tetragonal ScAlN₂ (P4/mmm, #123), -1.6% biaxial strain parallel to (110); LDA; electron effective mass 0.17 electron masses
orthorhombic Ge₂N₂O (Cmc2₁, #36); vdW-DF-C09; electron effective mass 0.32 electron masses
GeSi11 (Cm); GFN1-xTB (tight binding) (remark: doubtful); electron effective mass 0.33 electron masses
monoclinic NbS₂Cl₂ (C2/m, #12), ε = -2.4% along [100], all other strain components zero; GLLB-SC; electron effective mass 2.35 electron masses
trigonal ScLuO₃ (P-3m1, #164); mBJ; electron effective mass 1.33 electron masses
ZnSiN2 (R3m); TASK; electron effective mass 0.26 electron masses
tetragonal NbNO (I4₁md, #109), at 8 GPa; PBE; electron effective mass 0.35 electron masses
rhombohedral CdPbSTe (R3m, #160), at the lattice parameters of CdHgSTe; PBE; electron effective mass 0.46 electron masses
monoclinic In₃GaSe₄ (Pm, #6); PBE+D3(BJ); electron effective mass 0.07 electron masses
trigonal Y₃Sc₂InN₆ (P3m1, #156); LDA; electron effective mass 0.30 electron masses
GeS (germanium monosulfide), 2D sheet; GLLB-SC; electron effective mass 0.43 electron masses
anatase-type ZrO2 (I41/amd), -3% biaxial strain in the (110) plane; PBEsol; electron effective mass 0.58 electron masses
orthorhombic ZrHf₃O₈ (Immm, #71); LAK; electron effective mass 0.90 electron masses
trigonal CaH₁₂O₆Br₂ (P321, #150), uniaxial [0001] strain of +0.5%; PBEsol; electron effective mass 0.40 electron masses
rhombohedral Zn₂Ga₃AlO₈ (R-3m, #166); PBE; electron effective mass 0.27 electron masses
tetragonal BaCaTi₂O₆ (P4/mmm, #123), at 4 GPa; r²SCAN; electron effective mass 0.61 electron masses